Task: estimate the PBEsol result for a 2D sheet of SnSe (+4.8% biaxial strain in its plane).
Answer: E_vac − E_VBM 5.00 eV

Task: estimate the PBE+D4 result for a 2D sheet of As2Te2Se.
Answer: E_vac − E_VBM 4.87 eV

Q: What does PBE give for a sheet of WSSe (-1% biaxial strain in its plane) (remark: doubtful)?
A: The E_vac − E_VBM is 5.79 eV.

Q: What does r2SCAN give for a sheet of GeBi2Te4 (+0.5% biaxial strain in its plane) (remark: doubtful)?
A: The E_vac − E_VBM is 4.74 eV.

Q: What does PBE give for a 2D sheet of MoSSe (remark: doubtful)?
A: The E_vac − E_VBM is 6.03 eV.

Q: What does LDA give for a 2D sheet of AlAuSe2 (remark: doubtful)?
A: The E_vac − E_VBM is 5.37 eV.

Q: What does HSEsol give for a 2D sheet of ScTeCl (+2% uniaxial strain along a shortest lattice vector, other dimensions held)?
A: The E_vac − E_VBM is 7.57 eV.

Q: What does PBE give for a 2D sheet of ordered MoS1.5Se0.5 (remark: doubtful)?
A: The E_vac − E_VBM is 5.96 eV.

Task: estimate the HSE06@PBE result for a 2D sheet of SnS2 (on the lattice of PtS2).
Answer: E_vac − E_VBM 7.08 eV

Q: What does PBEsol give for a 2D sheet of BiLiBr4 (-0.5% biaxial strain in its plane)?
A: The E_vac − E_VBM is 6.95 eV.

Task: estimate the HSE06 result for a 2D sheet of ordered MoS1.5Te0.5 (remark: doubtful).
Answer: E_vac − E_VBM 5.42 eV

Q: What does PBEsol give for a 2D sheet of ZrS2?
A: The E_vac − E_VBM is 6.41 eV.